Simulation summary

Within LDA, sodium yttrium zirconium oxide (NaYZr₂O₆) (#38) is found to have a calculated energy gap of 3.26 eV.
strontium manganese oxide (SrMn₄O₈) (#166) was studied in GGA-PBEsol, where its atomic volume equals 12.5 Å³ per atom.